DFT results

crystal & system & method & remark & result \\
\hline
the reaction COH* → CO* + H* on Si-terminated C49-TiSi2(021) (axes a < c < b) & - & rev-vdW-DF2 & this method missed its lab check & intrinsic activation energy of the surface step, from the adsorbed reactant 0.63 eV \\
N_O in a-InGaZnO$_4$ & mean over sites & HISS & a learned potential made the glass; not checked against measurements, and a related check on crystals missed & transition level (1+/1-) below E$_c$ 1.34 eV; transition level (1+/1-) above E$_v$ 2.05 eV \\
isolated F⁰–Ti⁰ atom pair & lowest electronic state found, the interaction energy over the bare nuclei's repulsion & scalar-relativistic r²SCAN & not checked against measurements & V(r)/[Z₁Z₂e²/(4πε₀r)] at a separation of 0.4 Å 0.124; V(r)/[Z₁Z₂e²/(4πε₀r)] at a separation of 0.45 Å 0.102; V(r)/[Z₁Z₂e²/(4πε₀r)] at a separation of 0.5 Å 0.0824; V(r)/[Z₁Z₂e²/(4πε₀r)] at a separation of 0.6 Å 0.0523 \\
Al/Ta co-substituted rutile TiO$_2$ (1 Al and 1 Ta per 8 f.u., each replacing one Ti) & lowest arrangement found, (110) film clamped to the lattice of RuO2, space group Cm & PBEsol & not checked against measurements; for one orientation of the dopants & wavenumber of the lowest-lying optic mode at the Brillouin-zone centre (24-atom cell, no LO–TO splitting) 58 cm-1; highest optic-mode wavenumber at the Brillouin-zone centre (cell of 24 atoms, LO–TO splitting omitted) 846 cm-1 \\
gaseous Zn(OtBu)2 & - & PBE0-D3(BJ) & - & dipole moment of the molecule, μ 1.52 D; ε$_{HOMO}$ -7.35 eV; calculated energy difference between the LUMO and the HOMO 6.67 eV; ZPE 657.6 kJ mol⁻¹; S°(298 K) 511 J/(mol K); ω of the strongest IR band (harmonic) 1008 cm-1 \\
ionizing collision of an electron with a free SnF$_2$I molecule producing SnFI + F⁺ + 2e & - & r²SCAN-D4//ωB97X-D3(BJ) & not checked against measurements & thermochemical reaction threshold ΔE(0 K) 20.67 eV \\
the reaction SiHCl3* → SiCl3* + H* on Rh(111) & - & rev-vdW-DF2 & this method missed its lab check; it probably has a faster way to split; no saddle, as the path falls straight to the products & forward barrier on the proposed reaction coordinate, measured from the adsorbed reactant 0.10 eV; apparent activation energy along the proposed path, relative to the reactant in the gas phase -0.44 eV \\
gas-phase dissociative ionization e⁻ + InH(OiPr) → In(OiPr)⁺ + H + 2 e⁻ & - & B2GP-PLYP-D3(BJ)//ωB97X-D3(BJ) & not checked against measurements & thermochemical reaction threshold ΔE(0 K) 9.00 eV \\